InAl2GaAs3Sb [Cm], Cm order with 46% unlike pairs; DFT (PBEsol) (remark: doubtful: it relaxed to a cell whose proportions differ from the given one's by over 8%); volume 26 Å³/atom
WS₂, ultrathin sheet; DFT (PBEsol); electron affinity 3.8 eV
ordered Ga₀.₂₅Sc₀.₇₅N [Pmm2], at 2 GPa; HSE06 hybrid DFT; calculated band gap 2.2 eV
PbGe₂SnTe₅ [P3m1], (0001)-plane biaxial strain: +1%; rev-vdW-DF2; energy relative to the unstrained cell 0.867 meV/atom; mean in-plane stress, positive in tension 0.472 GPa